{"compound": "La2YFeBi", "space_group": "P4/mmm", "method": "r2SCAN+rVV10", "ħω_p [eV]": 4.40, "r.m.s. Fermi speed [×10⁵ m/s]": 5.62, "resistivity–mean free path product (ρλ) [×10⁻¹⁶ Ω m²]": 15.0, "minimum plasma frequency [eV]": 3.72, "maximum plasma energy ħω_p [eV]": 4.71, "product of bulk resistivity and mean free path (ρ_0λ) along the optimal axis [×10⁻¹⁶ Ω m²]": 13.6}